Relaxed structures from a DFT study of these cases:
- a Si vacancy with added 4 H near the interface of amorphous SiO2 on amorphous InGaZnO4
- a Si vacancy near the interface of amorphous SiO2 on amorphous InGaZnO4

They can include metastable forms and reference structures, such as a clean host or a free molecule. Learned potentials proposed many of the starting structures, and made any amorphous part.

A periodic cell (Ga20H4In20O150Si34Zn20, charge +5, net moment 1 μB), relaxed in r2SCAN:
248
Lattice="11 0 0 0 11 0 0 0 26.3236" pbc="T T T"
Si 9.294 10.112 0.029
O 7.613 10.007 0.124
O 4.74 10.303 0.075
O 9.743 0.579 0.46
O 6.756 1.934 0.458
Zn 0.461 5.83 0.511
O 1.548 7.514 0.489
Zn 8.846 2.188 0.63
O 4.657 3.774 0.57
Ga 6.278 0.191 0.697
O 2.18 2.56 0.701
O 2.075 10.445 0.807
In 5.412 5.823 0.853
O 9.542 6.033 0.949
O 6.638 7.5 1.12
O 10.001 9.078 1.095
In 8.627 7.605 1.843
Ga 0.936 8.799 1.83
Zn 3.037 3.928 1.931
O 1.095 4.811 2.147
In 1.916 1.065 2.157
O 9.079 3.299 2.179
O 6.052 10.849 2.474
O 4.322 5.486 2.649
Zn 4.618 9.445 2.622
Ga 10.746 3.699 2.835
O 2.729 8.517 2.799
O 10.963 7.569 3.047
O 5.999 2.948 3.16
O 0.716 10.284 3.163
O 3.512 0.002 3.32
O 0.469 2.084 3.282
O 3.149 2.607 3.433
Zn 7.847 2.629 3.466
O 8.171 8.614 3.61
Zn 3.695 7.062 3.693
Ga 5.576 4.627 3.756
Zn 0.853 6.017 3.793
Zn 7.469 10.378 3.758
O 7.05 5.726 3.892
In 5.043 1.29 3.963
O 8.555 0.957 4.131
Ga 2.27 9.876 4.106
O 5.142 8.324 4.242
O 10.417 4.636 4.464
In 10.644 0.678 4.594
In 9.979 8.294 4.743
Zn 6.875 7.516 4.791
O 2.42 6.232 4.928
Ga 2.544 2.247 5.142
O 6.283 0.002 5.235
In 8.455 5.038 5.334
O 1.699 0.624 5.422
O 7.366 3.249 5.537
O 4.818 4.683 5.45
O 2.615 9.111 5.703
O 8.644 7.038 5.848
O 10.031 10.052 5.761
O 4.24 1.93 5.899
Zn 5.113 9.46 5.885
O 0.222 7.229 6.135
O 10.129 1.954 6.24
Zn 10.891 3.75 6.242
Ga 3.162 5.011 6.2
In 7.965 1.264 6.27
O 1.893 3.613 6.277
Ga 1.973 7.581 6.476
Ga 5.723 3.584 6.689
O 6.242 8.081 6.885
O 9.496 4.855 7.292
In 2.054 10.578 7.256
O 3.185 6.447 7.39
Ga 9.979 6.749 7.446
O 6.216 1.925 7.515
O 4.288 10.269 7.472
Ga 4.567 1.1 7.645
O 6.598 4.968 7.692
Zn 9.899 9.984 7.683
Zn 5.323 6.604 7.82
O 4.079 3.969 7.917
O 7.884 10.72 7.868
Ga 7.448 8.861 8.037
Zn 10.499 1.768 8.232
O 1.704 8.69 8.217
O 2.806 1.333 8.341
O 9.188 8.235 8.303
O 0.323 0.032 8.421
O 8.628 2.254 8.404
Ga 2.485 3.145 8.472
Ga 8.019 4.036 8.561
O 0.381 6.266 8.749
O 0.654 3.319 8.796
Ga 7.104 1.202 9.166
O 4.423 7.71 9.295
In 2.289 7.009 9.38
O 5.177 0.749 9.595
Ga 10.826 4.766 9.602
In 4.763 9.717 9.574
Zn 5.065 4.061 9.821
O 6.798 8.904 9.794
O 6.787 3.157 9.867
O 8.985 4.94 9.93
Zn 0.913 9.628 9.898
O 3.267 3.175 10.297
O 6.213 5.815 10.615
O 3.45 5.832 10.73
O 2.891 10.154 10.707
O 7.714 0.513 10.837
In 3.105 1.192 10.832
O 10.314 10.214 10.841
Ga 4.884 6.974 10.95
Ga 7.945 5.936 11.092
O 1.363 8.017 11.127
In 8.367 9.474 11.059
O 0.592 4.985 11.316
O 9.751 2.445 11.398
In 7.727 2.471 11.64
Zn 2.506 4.405 11.577
Ga 10.534 0.803 11.741
O 8.895 7.367 11.729
O 1.22 1.591 11.926
O 4.729 8.493 12.037
O 5.831 2.76 12.448
In 0.211 6.849 12.405
Zn 10.761 3.688 12.472
O 7.817 4.721 12.645
In 2.639 8.905 12.623
O 3.645 1.293 12.953
H 8.703 4.943 13.054
O 7.435 9.232 13.246
O 2.349 6.795 13.426
Ga 5.602 9.441 13.377
O 9.853 10.983 13.36
O 5.936 0.261 13.49
Si 5.123 1.687 13.475
O 2.616 4.137 13.494
O 10.132 5.434 13.594
O 10.497 8.361 13.727
O 1.391 10.22 13.709
Zn 8.594 7.786 13.765
In 1.859 1.936 13.929
O 4.877 5.627 13.897
Zn 7.895 0.099 13.985
O 8.155 2.066 13.957
O 10.82 2.753 14.147
Si 3.127 5.546 14.128
Si 10.859 9.895 14.117
In 6.529 3.947 14.201
H 5.179 6.301 14.539
O 4.12 9.159 14.517
O 5.238 2.509 14.864
Si 9.409 2.556 14.904
Si 9.571 5.481 15.149
O 8.418 6.599 15.232
O 8.736 4.037 15.312
O 3.114 5.653 15.729
O 10.418 10.11 15.678
O 2.145 2.027 15.885
Si 4.008 9.713 16.046
O 10.834 5.471 16.13
O 9.679 1.631 16.189
H 6.976 6.987 16.238
O 6.007 7.124 16.345
O 5.411 10.426 16.312
O 7.896 10.828 16.276
O 2.702 10.522 16.446
Si 9.511 0.069 16.608
Si 2.4 1.023 17.092
O 4.383 3.747 17.123
Si 6.547 0.165 17.197
Si 3.38 4.998 17.189
O 3.957 8.433 17.183
O 6.244 1.741 17.34
Si 0.405 5.383 17.642
O 1.889 4.709 17.749
Si 5.186 7.321 17.729
O 7.412 4.475 17.93
H 3.228 8.442 17.912
O 3.718 1.379 17.971
Si 4.912 2.466 17.969
O 1.147 0.947 18.091
O 4.22 6.093 18.082
O 0.524 6.923 18.147
O 9.822 10.802 18.148
O 10.354 4.553 18.529
O 7.406 5.537 18.5
O 6.653 10.501 18.653
Si 10.855 0.72 19.028
O 5.948 8.018 18.959
O 10.019 2.063 19.322
O 2.559 8.154 19.315
O 5.313 2.948 19.453
Si 1.123 7.359 19.574
Si 5.976 9.502 19.73
Si 10.229 3.575 19.818
O 4.4 9.819 19.974
O 0.297 0.009 20.388
O 3.101 3.959 20.412
O 0.169 8.387 20.354
O 1.453 6.066 20.454
Si 3.362 8.779 20.642
O 0.592 3.597 20.66
Si 4.673 3.755 20.695
O 9.001 4.08 20.753
O 5.303 5.247 20.82
Si 1.77 4.597 21.049
O 6.686 9.628 21.152
Si 0.635 9.684 21.231
O 4.102 7.584 21.442
O 2.235 9.524 21.51
Si 5.037 6.358 21.967
O 4.889 2.951 22.07
Si 8.75 3.924 22.342
O 6.494 6.923 22.335
O 7.472 2.999 22.616
O 1.891 4.764 22.643
O 10.883 9.73 22.634
O 6.061 0.75 22.74
Si 6.761 10.293 22.665
O 8.928 7.987 22.823
O 8.354 10.552 22.901
Si 6.05 2.333 23.007
O 10.111 3.372 23.017
O 8.499 5.37 23.109
O 4.342 5.615 23.249
Si 7.83 6.879 23.206
Si 9.458 9.453 23.312
Si 2.908 5.091 23.844
O 6.124 9.316 23.759
O 5.704 2.706 24.553
Si 10.591 3.419 24.562
O 2.983 3.73 24.742
O 2.345 6.362 24.697
O 0.77 2.354 24.799
O 7.541 6.962 24.811
O 9.693 9.528 24.906
O 3.009 0.941 25.135
O 10.896 4.939 25.121
O 2.825 9.112 25.054
Si 2.28 2.4 25.402
O 9.188 3.17 25.386
In 8.692 5.291 25.558
In 6.16 8.479 25.596
Si 2.747 7.595 25.67
Si 3.14 10.489 25.886
Si 5.94 3.197 26.073
O 4.302 7.301 26.144
O 6.861 4.554 26.199

A periodic cell (Ga20H4In20O150Si34Zn20, charge +5, net moment 1 μB), relaxed in r2SCAN:
248
Lattice="11 0 0 0 11 0 0 0 26.3236" pbc="T T T"
Si 9.325 10.086 0.058
O 4.734 10.326 0.055
O 7.632 9.985 0.181
O 9.825 0.555 0.319
Zn 8.909 2.143 0.39
Zn 0.47 5.846 0.388
O 6.758 1.925 0.452
O 1.572 7.525 0.513
O 2.125 2.524 0.649
O 4.641 3.754 0.552
Ga 6.284 0.179 0.683
O 2.103 10.425 0.814
In 5.402 5.812 0.855
O 9.584 6.096 0.898
O 6.618 7.494 1.122
O 10.027 9.093 1.166
In 8.62 7.613 1.795
Ga 0.946 8.814 1.844
O 9.157 3.326 1.915
Zn 3.044 3.881 1.866
O 1.128 4.777 2.015
In 1.961 1.05 2.141
O 6.066 10.849 2.465
Ga 10.76 3.654 2.682
O 4.335 5.458 2.652
Zn 4.636 9.447 2.651
O 2.733 8.533 2.857
Zn 7.891 2.581 3.083
O 0.025 7.582 3.093
O 6.053 2.969 3.187
O 0.744 10.296 3.175
O 0.543 2.108 3.265
O 3.218 2.574 3.384
O 3.556 10.989 3.364
Zn 0.873 5.947 3.587
Zn 3.72 7.044 3.625
O 8.152 8.583 3.58
Zn 7.56 10.403 3.693
Ga 5.569 4.621 3.792
In 5.109 1.287 3.946
O 7.055 5.704 3.882
O 8.592 1.039 3.99
Ga 2.284 9.92 4.166
O 10.421 4.616 4.332
O 5.144 8.299 4.252
In 10.652 0.696 4.511
In 9.956 8.316 4.705
O 2.409 6.113 4.817
Zn 6.89 7.486 4.756
Ga 2.588 2.23 5.101
O 6.37 0.022 5.205
In 8.496 4.968 5.238
O 1.746 0.589 5.402
O 4.849 4.751 5.52
O 7.371 3.243 5.644
O 9.775 10.135 5.635
O 8.697 6.968 5.806
O 2.506 9.079 5.779
Zn 5.241 9.482 5.836
O 4.326 2.014 5.878
O 1.891 3.61 6.143
Zn 10.939 3.73 6.091
Ga 1.962 7.386 6.098
In 7.999 1.24 6.154
O 10.184 1.945 6.177
Ga 3.186 4.932 6.321
O 0.192 7.576 6.303
Ga 5.749 3.516 6.656
O 6.298 8.052 6.867
O 9.591 4.843 7.233
In 2.067 10.544 7.288
O 2.932 6.468 7.364
Ga 9.923 6.767 7.411
O 4.361 10.281 7.365
Zn 9.816 9.966 7.539
Ga 4.541 1.099 7.634
O 6.2 1.883 7.605
O 6.623 4.87 7.749
Zn 5.598 6.532 7.881
O 7.864 10.733 7.86
O 4.022 3.991 7.981
Zn 10.609 1.754 8.141
Ga 7.413 8.901 8.056
O 2.755 1.353 8.167
O 8.726 2.205 8.331
O 9.136 8.243 8.298
O 0.252 10.911 8.348
Ga 8.121 3.961 8.473
Ga 2.536 3.078 8.674
O 0.71 3.336 8.836
O 0.327 6.44 8.805
O 2.359 9.266 9.031
Ga 7.236 1.203 9.118
O 4.529 7.558 9.238
In 2.277 7.133 9.328
In 4.626 9.629 9.447
Ga 10.885 4.835 9.537
O 4.923 0.683 9.652
Zn 5.193 3.874 9.795
O 9.037 4.903 9.832
O 6.713 8.912 9.783
O 6.931 3.044 9.88
Zn 0.702 9.634 9.96
O 3.365 3.064 10.43
O 6.18 5.609 10.532
O 3.256 5.883 10.715
O 7.609 0.487 10.82
Ga 4.845 6.764 10.877
Ga 7.929 5.839 10.954
O 10.222 10.171 10.973
In 8.251 9.468 11.079
In 3.481 1.087 11.204
O 1.347 8.111 11.25
O 0.56 4.978 11.302
O 9.871 2.244 11.499
Zn 2.503 4.384 11.57
In 7.814 2.395 11.715
O 8.769 7.293 11.672
O 4.034 10.037 11.763
Ga 10.67 0.648 11.979
O 1.462 1.176 12.09
Zn 10.791 3.629 12.43
In 0.169 6.829 12.409
O 4.989 7.802 12.421
O 5.921 2.828 12.469
O 7.908 4.621 12.475
H 8.755 4.869 12.924
In 2.632 8.749 12.864
H 4.958 7.051 13.107
O 7.29 9.286 13.124
Ga 5.419 9.705 13.088
O 3.817 1.529 13.28
O 2.462 4.135 13.507
O 2.2 6.748 13.518
O 10.202 5.239 13.608
O 4.688 5.657 13.597
Zn 8.251 7.652 13.627
O 9.85 10.831 13.555
O 6.02 0.419 13.726
Si 5.341 1.917 13.696
O 10.181 8.117 13.822
O 8.33 2.061 14.029
In 6.357 4.525 14.019
O 1.245 9.812 13.96
Zn 7.899 0.052 14.087
In 1.992 2.052 14.069
O 10.961 2.604 14.089
Si 3.119 5.522 14.103
Si 10.702 9.598 14.292
O 4.133 9.24 14.494
O 8.051 6.016 14.819
Si 9.632 2.305 14.924
O 5.551 2.891 14.963
Si 9.55 5.421 15.072
O 9.276 3.824 15.741
O 3.187 5.601 15.706
O 10.215 9.744 15.85
Si 4.003 9.773 16.018
O 2.09 2.11 16.062
O 9.92 1.361 16.18
O 10.59 5.954 16.16
O 5.386 10.465 16.375
O 2.704 10.594 16.426
O 7.866 10.874 16.395
H 9.471 3.819 16.72
O 6.045 7.036 16.66
Si 9.488 10.882 16.724
Si 2.383 1.03 17.192
Si 3.268 5.034 17.209
O 3.884 8.483 17.169
Si 6.498 0.195 17.285
O 4.231 3.757 17.27
O 6.183 1.77 17.424
O 1.702 4.854 17.628
Si 0.255 5.579 17.611
O 7.251 4.944 17.795
O 7.355 6.124 17.84
Si 5.01 7.356 17.88
H 3.139 8.568 17.855
O 3.694 1.364 18.092
Si 4.853 2.49 18.067
O 1.15 0.824 18.196
O 3.989 6.152 18.175
O 10.174 4.534 18.274
O 0.365 7.01 18.33
O 9.797 10.727 18.277
O 6.597 10.502 18.726
Si 10.823 0.707 19.098
O 5.734 8.058 19.13
O 10.013 2.101 19.217
O 2.479 8.313 19.378
O 5.315 3.01 19.517
Si 10.155 3.632 19.678
Si 1.085 7.472 19.694
Si 5.888 9.565 19.839
O 4.337 9.967 20.104
O 0.539 3.797 20.443
O 3.055 3.985 20.418
O 0.19 0.112 20.532
O 1.524 6.194 20.541
O 0.119 8.475 20.486
O 8.933 4.121 20.611
Si 4.633 3.828 20.732
Si 3.291 8.906 20.724
O 5.218 5.342 20.812
Si 1.737 4.672 21.037
O 6.659 9.67 21.226
Si 0.571 9.78 21.36
O 4.017 7.684 21.497
O 2.175 9.647 21.608
Si 4.948 6.437 21.984
O 4.859 3.029 22.105
Si 8.719 3.961 22.225
O 6.401 6.988 22.368
O 7.462 3.004 22.491
O 1.805 4.732 22.64
Si 6.719 10.337 22.739
O 6.024 0.797 22.756
O 10.121 3.443 22.846
O 8.852 8.015 22.786
O 10.826 9.787 22.759
Si 6.05 2.385 22.992
O 8.442 5.4 22.955
O 8.305 10.574 23.031
O 4.241 5.642 23.222
Si 7.779 6.88 23.175
Si 9.392 9.435 23.386
Si 2.831 5.083 23.841
O 6.045 9.371 23.818
Si 10.541 3.461 24.425
O 5.763 2.78 24.538
O 0.71 2.381 24.707
O 2.942 3.716 24.719
O 2.293 6.353 24.717
O 7.516 6.914 24.785
O 10.859 4.95 25.039
O 2.823 9.101 25.041
O 9.621 9.346 24.972
O 2.945 0.92 25.088
O 9.088 3.191 25.147
Si 2.207 2.381 25.35
In 8.692 5.273 25.579
In 6.171 8.464 25.608
Si 2.744 7.592 25.672
Si 3.136 10.486 25.864
Si 5.951 3.202 26.084
O 4.299 7.279 26.126
O 6.868 4.553 26.271

A periodic cell (Ga20H4In20O150Si34Zn20, charge +5, net moment 1 μB), relaxed in r2SCAN:
248
Lattice="11 0 0 0 11 0 0 0 26.3236" pbc="T T T"
Si 9.302 10.144 0.048
O 7.616 10.028 0.131
O 4.699 10.311 0.158
O 6.715 1.948 0.392
O 9.736 0.608 0.481
O 4.636 3.822 0.532
Zn 0.474 5.831 0.516
O 1.551 7.515 0.491
Zn 8.82 2.213 0.593
Ga 6.269 0.211 0.697
O 2.172 2.57 0.698
O 2.023 10.453 0.804
In 5.42 5.846 0.904
O 9.564 6.034 0.987
O 6.664 7.514 1.146
O 10.001 9.094 1.106
Ga 0.917 8.82 1.819
Zn 3.029 3.935 1.934
In 8.658 7.615 1.868
In 1.88 1.083 2.156
O 9.052 3.308 2.165
O 1.088 4.815 2.16
O 6.057 10.887 2.48
Zn 4.591 9.482 2.56
O 4.309 5.489 2.673
Ga 10.711 3.721 2.833
O 2.697 8.534 2.783
O 10.941 7.585 3.053
O 5.981 2.957 3.16
O 0.698 10.306 3.167
O 3.493 0.019 3.293
O 0.441 2.106 3.281
O 3.136 2.62 3.445
Zn 7.83 2.637 3.458
O 8.152 8.61 3.635
Zn 3.669 7.087 3.679
Ga 5.554 4.622 3.79
Zn 0.837 6.031 3.789
Zn 7.44 10.371 3.776
O 7.021 5.733 3.936
In 5.024 1.297 3.967
Ga 2.258 9.893 4.092
O 8.512 0.966 4.157
O 5.115 8.357 4.189
O 10.378 4.665 4.462
In 10.626 0.693 4.585
Zn 6.825 7.522 4.792
In 9.962 8.291 4.758
O 2.403 6.259 4.928
Ga 2.542 2.261 5.159
O 6.243 10.981 5.24
O 1.69 0.634 5.416
In 8.421 5.053 5.383
O 4.782 4.662 5.473
O 7.327 3.26 5.555
O 2.648 9.121 5.683
O 10.022 10.065 5.742
O 4.229 1.911 5.922
O 8.628 7.061 5.905
Zn 5.017 9.435 5.865
O 10.122 1.984 6.221
Zn 10.884 3.784 6.228
Ga 3.134 5.04 6.202
O 0.212 7.252 6.152
In 7.948 1.293 6.284
O 1.883 3.631 6.283
Ga 1.968 7.606 6.481
Ga 5.68 3.576 6.725
O 6.167 8.029 6.836
In 2.067 10.593 7.242
O 9.489 4.857 7.309
O 3.161 6.456 7.405
O 6.198 1.915 7.545
Ga 9.962 6.772 7.466
O 4.284 10.234 7.5
Ga 4.572 1.058 7.68
O 6.575 4.948 7.739
Zn 9.89 10.02 7.652
O 7.875 10.712 7.823
Ga 7.403 8.861 7.907
O 4.071 3.962 7.966
Zn 5.297 6.605 7.961
Zn 10.508 1.793 8.202
O 1.712 8.699 8.183
O 9.157 8.291 8.322
O 0.325 0.055 8.381
O 2.81 1.334 8.364
O 8.621 2.222 8.384
Ga 2.475 3.151 8.514
Ga 7.987 3.989 8.583
O 0.641 3.333 8.813
O 0.319 6.291 8.771
Ga 7.096 1.17 9.196
In 2.252 7.013 9.394
O 4.397 7.625 9.453
O 5.178 0.679 9.618
Ga 10.761 4.773 9.595
O 6.78 8.868 9.669
In 4.762 9.632 9.664
Zn 5.059 4.016 9.831
O 6.791 3.086 9.899
O 8.919 4.884 9.948
Zn 0.965 9.646 9.851
O 3.228 3.162 10.349
O 6.087 5.727 10.685
O 3.274 5.789 10.749
In 8.504 9.323 10.705
O 2.845 10.141 10.698
O 7.786 0.423 10.823
In 3.097 1.169 10.815
O 10.359 10.193 10.775
Ga 7.851 5.897 11.085
O 1.286 8.04 11.079
Ga 4.722 6.827 11.225
O 0.466 5.005 11.325
O 9.695 2.43 11.427
O 8.893 7.341 11.448
Zn 2.372 4.365 11.621
Ga 10.446 0.769 11.684
In 7.681 2.387 11.72
O 1.158 1.52 11.891
O 4.691 8.535 12.079
O 5.647 2.564 12.232
In 10.925 6.934 12.245
Zn 10.773 3.64 12.473
In 2.542 8.938 12.613
O 7.594 4.691 12.68
O 3.581 1.09 12.964
H 8.4 4.862 13.216
O 4.611 5.915 13.252
O 9.785 10.921 13.319
O 5.947 0.15 13.405
Si 5.079 1.53 13.406
O 2.456 4.35 13.543
O 2.149 7.019 13.472
In 5.66 4.214 13.617
O 10.038 5.359 13.612
Ga 5.537 9.292 13.566
O 10.482 8.287 13.703
O 1.279 10.28 13.775
In 1.72 1.463 13.929
O 7.292 9.003 13.947
Zn 7.867 10.927 13.905
O 8.158 1.975 13.973
Si 3.08 5.798 13.96
Si 10.735 9.791 14.093
O 10.828 2.689 14.154
O 3.982 9.244 14.602
O 5.181 2.526 14.678
Si 9.429 2.374 14.868
Si 9.815 5.479 15.178
Zn 7.778 7.882 15.391
H 0.898 4.527 15.507
O 9.012 3.963 15.55
O 3.387 5.806 15.569
O 10.274 9.982 15.658
O 2.064 2.102 15.8
O 9.032 6.592 15.907
O 0.319 5.17 15.982
Si 3.964 9.818 16.115
O 9.68 1.516 16.195
O 5.353 10.59 16.322
H 8.515 3.97 16.397
O 6.233 7.579 16.426
O 2.666 10.656 16.511
O 7.878 10.725 16.486
Si 9.492 10.965 16.662
O 4.675 3.908 16.925
Si 3.693 5.172 17.021
Si 2.412 1.194 17.07
Si 6.51 0.225 17.258
O 6.348 1.833 17.284
O 3.987 8.599 17.295
O 2.235 4.767 17.662
Si 0.726 5.301 17.692
Si 5.348 7.549 17.711
O 3.763 1.628 17.848
Si 5.032 2.624 17.851
O 7.601 4.538 17.97
O 4.462 6.226 17.982
H 3.258 8.52 18.001
O 1.207 1.172 18.133
O 0.609 6.865 18.052
O 9.988 10.749 18.159
O 10.623 4.408 18.425
O 7.617 5.614 18.509
O 6.47 10.678 18.763
Si 10.944 0.742 19.032
O 5.964 8.144 19.084
O 5.372 3.108 19.348
O 10.018 2.026 19.361
O 2.556 8.107 19.36
Si 1.1 7.352 19.537
Si 10.353 3.53 19.808
Si 5.906 9.61 19.839
O 4.318 9.844 20.113
O 0.125 8.39 20.275
O 0.44 0.005 20.356
O 3.183 4.103 20.4
O 1.319 6.002 20.371
O 0.718 3.501 20.645
Si 4.753 3.836 20.645
O 9.15 4.163 20.689
Si 3.328 8.727 20.713
O 5.43 5.295 20.843
Si 1.809 4.606 21.047
Si 0.609 9.656 21.213
O 6.647 9.749 21.24
O 4.068 7.528 21.488
O 2.167 9.392 21.593
O 4.947 2.959 21.976
Si 5.07 6.361 22.007
Si 8.808 3.982 22.276
O 6.476 7.011 22.41
O 7.526 3.038 22.478
O 1.905 4.836 22.626
O 10.813 9.776 22.578
O 8.912 8.039 22.841
Si 6.733 10.368 22.765
O 6.064 0.832 22.868
Si 6.103 2.429 22.974
O 10.149 3.427 22.986
O 8.511 5.414 23.029
O 8.326 10.607 23
Si 7.847 6.903 23.221
O 4.378 5.567 23.258
Si 9.437 9.498 23.344
Si 2.928 5.088 23.848
O 6.076 9.385 23.841
O 5.777 2.926 24.487
Si 10.573 3.439 24.554
O 2.963 3.703 24.705
O 2.39 6.357 24.713
O 0.738 2.357 24.807
O 7.58 6.953 24.83
O 9.729 9.556 24.927
O 2.993 0.938 25.143
O 10.894 4.945 25.136
O 2.83 9.113 25.069
O 9.142 3.18 25.322
Si 2.254 2.395 25.399
In 8.709 5.295 25.604
In 6.188 8.474 25.631
Si 2.763 7.597 25.69
Si 3.118 10.491 25.907
Si 5.942 3.261 26.059
O 4.316 7.321 26.182
O 6.892 4.582 26.307

A periodic cell (Ga20H4In20O150Si34Zn20, charge +5, net moment 1 μB), relaxed in r2SCAN:
248
Lattice="11 0 0 0 11 0 0 0 26.3236" pbc="T T T"
Si 9.29 10.123 0.075
O 4.721 10.305 0.095
O 7.605 10.008 0.156
O 6.723 1.931 0.42
O 9.734 0.588 0.488
O 4.634 3.784 0.547
Zn 0.451 5.816 0.528
O 1.541 7.502 0.491
Zn 8.826 2.198 0.591
Ga 6.262 0.194 0.712
O 2.156 2.554 0.701
O 2.054 10.44 0.812
In 5.396 5.825 0.881
O 9.538 6.025 0.975
O 6.627 7.5 1.136
O 9.989 9.072 1.13
Ga 0.914 8.781 1.839
Zn 3.015 3.914 1.941
In 8.619 7.595 1.857
In 1.889 1.056 2.163
O 9.05 3.284 2.17
O 1.075 4.789 2.162
O 6.042 10.844 2.49
Zn 4.604 9.433 2.627
O 4.304 5.462 2.664
Ga 10.715 3.677 2.835
O 2.72 8.501 2.798
O 10.955 7.546 3.057
O 5.983 2.918 3.166
O 0.701 10.266 3.171
O 0.439 2.062 3.288
O 3.495 10.988 3.319
O 3.127 2.589 3.445
Zn 7.832 2.592 3.456
O 8.148 8.589 3.629
Zn 3.675 7.045 3.701
Ga 5.552 4.591 3.775
Zn 0.828 5.989 3.814
Zn 7.442 10.347 3.785
O 7.022 5.694 3.914
In 5.025 1.266 3.981
Ga 2.257 9.861 4.106
O 8.517 0.932 4.173
O 5.13 8.302 4.247
O 10.39 4.603 4.474
In 10.625 0.656 4.602
In 9.961 8.269 4.746
Zn 6.852 7.48 4.817
O 2.408 6.209 4.934
Ga 2.537 2.225 5.161
In 8.43 4.997 5.347
O 6.254 10.956 5.256
O 1.679 0.604 5.43
O 4.786 4.628 5.461
O 7.328 3.218 5.57
O 2.62 9.091 5.697
O 10.028 10.026 5.764
O 4.226 1.878 5.919
O 8.626 7.002 5.851
Zn 5.069 9.399 5.91
O 0.206 7.195 6.115
Ga 3.147 5.001 6.22
In 7.939 1.249 6.312
O 10.115 1.929 6.256
O 1.881 3.594 6.29
Zn 10.879 3.727 6.253
Ga 1.954 7.566 6.467
Ga 5.681 3.544 6.72
O 6.21 8.029 6.913
O 9.478 4.821 7.305
In 2.037 10.553 7.261
O 3.172 6.447 7.394
Ga 9.954 6.732 7.433
O 4.274 10.192 7.511
O 6.18 1.884 7.557
Ga 4.556 1.019 7.678
O 6.552 4.929 7.739
Zn 9.868 9.966 7.68
O 4.051 3.946 7.939
Zn 5.307 6.575 7.934
O 7.866 10.693 7.886
Ga 7.427 8.834 8.039
O 1.671 8.669 8.186
O 2.789 1.295 8.33
Zn 10.478 1.743 8.255
O 9.172 8.219 8.29
O 0.293 0.005 8.438
O 8.608 2.215 8.398
Ga 2.461 3.103 8.472
Ga 7.981 3.995 8.577
O 0.341 6.251 8.723
O 0.629 3.296 8.793
Ga 7.069 1.173 9.229
In 2.251 7.003 9.363
O 4.425 7.575 9.447
Ga 10.748 4.751 9.544
O 5.139 0.658 9.626
In 4.741 9.599 9.653
Zn 5.06 3.961 9.829
O 6.794 8.869 9.792
O 6.797 3.088 9.881
O 8.916 4.922 9.926
Zn 0.862 9.634 9.884
O 3.241 3.127 10.302
O 2.825 10.125 10.684
O 6.075 5.648 10.831
O 3.203 5.815 10.784
O 7.665 0.478 10.902
In 3.136 1.143 10.861
O 10.271 10.172 10.902
O 1.274 8.035 11.07
In 8.319 9.437 11.072
Ga 7.875 5.726 11.248
Ga 4.705 6.793 11.214
O 0.43 4.968 11.282
O 9.729 2.362 11.412
Zn 2.291 4.307 11.495
In 7.711 2.451 11.738
Ga 10.552 0.758 11.799
O 8.805 7.253 11.774
O 1.24 1.524 11.937
O 4.645 8.541 12.031
O 5.646 2.54 12.184
In 0.059 6.877 12.271
Zn 10.495 3.754 12.465
In 2.547 8.907 12.589
O 7.767 4.498 12.679
O 3.597 1.162 13.031
O 4.539 5.894 13.244
O 7.368 9.194 13.264
O 2.465 4.192 13.443
In 5.849 4.322 13.434
Ga 5.532 9.424 13.411
O 9.848 10.954 13.443
Si 5.085 1.656 13.455
O 2.043 6.877 13.489
O 5.918 0.254 13.617
O 10.268 5.4 13.647
O 10.373 8.289 13.738
Zn 8.476 7.71 13.76
O 1.328 10.101 13.764
In 1.887 2.063 13.907
Si 3.039 5.661 13.924
Zn 7.871 0.056 13.985
O 8.197 2.001 14.051
O 10.836 2.745 14.115
Si 10.802 9.798 14.157
O 5.186 2.755 14.633
O 4.08 9.176 14.565
Si 9.507 2.358 14.894
Si 9.59 5.48 15.064
O 8.428 6.513 15.291
O 3.253 5.673 15.544
H 0.688 6.157 15.548
O 9.098 3.946 15.63
O 10.366 9.936 15.737
O 2.1 2.105 15.895
O 0.007 5.689 16.078
Si 3.993 9.788 16.056
O 9.8 1.491 16.204
H 7.034 7.107 16.29
O 5.383 10.519 16.336
H 8.485 3.932 16.393
O 6.139 7.473 16.417
O 7.902 10.797 16.369
O 2.687 10.598 16.458
Si 9.525 10.949 16.662
O 4.458 3.796 17.032
Si 3.524 5.086 17.026
Si 2.401 1.103 17.089
Si 6.541 0.202 17.226
O 3.971 8.543 17.242
O 6.28 1.796 17.307
O 2.021 4.849 17.642
Si 0.548 5.461 17.729
Si 5.241 7.466 17.742
O 3.736 1.472 17.946
Si 4.948 2.536 17.922
O 7.454 4.516 17.922
O 4.34 6.158 17.955
H 3.253 8.544 17.962
O 1.181 1.002 18.133
O 0.545 7.001 18.188
O 9.884 10.748 18.203
O 10.44 4.541 18.414
O 7.513 5.581 18.482
O 6.597 10.58 18.705
Si 10.884 0.736 19.043
O 5.919 8.082 19.064
O 10.012 2.084 19.268
O 5.35 3.057 19.395
O 2.579 8.188 19.397
Si 1.137 7.428 19.642
Si 10.273 3.583 19.77
Si 5.963 9.577 19.805
O 4.391 9.89 20.08
O 0.314 0.075 20.433
O 3.134 4.032 20.381
O 1.397 6.061 20.429
O 0.173 8.446 20.409
O 0.65 3.589 20.578
Si 4.709 3.825 20.662
O 9.07 4.148 20.692
Si 3.367 8.831 20.731
O 5.325 5.321 20.814
Si 1.792 4.61 21.04
O 6.708 9.697 21.204
Si 0.633 9.751 21.292
O 4.08 7.619 21.522
O 2.227 9.573 21.582
O 4.923 2.987 22.013
Si 5.04 6.391 22.002
Si 8.784 3.978 22.293
O 6.484 6.977 22.377
O 7.501 3.045 22.517
O 1.895 4.777 22.627
O 10.87 9.796 22.681
Si 6.767 10.35 22.725
O 6.072 0.809 22.775
O 8.919 8.042 22.835
Si 6.083 2.401 22.978
O 10.137 3.422 22.976
O 8.516 5.419 23.04
O 8.355 10.609 22.977
O 4.345 5.595 23.249
Si 7.843 6.91 23.216
Si 9.451 9.494 23.366
Si 2.905 5.086 23.848
O 6.115 9.369 23.805
O 5.747 2.826 24.508
Si 10.566 3.436 24.549
O 2.959 3.715 24.726
O 2.35 6.364 24.687
O 0.738 2.359 24.793
O 7.561 6.96 24.821
O 9.692 9.523 24.953
O 2.985 0.936 25.136
O 10.883 4.94 25.133
O 2.816 9.108 25.061
O 9.136 3.167 25.316
Si 2.248 2.393 25.402
In 8.692 5.287 25.587
In 6.163 8.48 25.62
Si 2.741 7.591 25.677
Si 3.124 10.487 25.896
Si 5.933 3.224 26.065
O 4.297 7.298 26.151
O 6.865 4.567 26.257
